DFT results

Q: What does r2SCAN+U give for ErCoO3 perovskite (at 300 K)?
A: The median mean free path of heat carriers is 81 nm, the v_median of heat-carrying phonons is 3.1 km s⁻¹ and the median relaxation time τ of the heat carriers is 22 ps.

Task: estimate the HSE06 result for Zr 3d5/2 core electrons in monoclinic ZrO2 (P21/c, monoclinic).
Answer: core-level binding energy referenced to the VBM 178.05 eV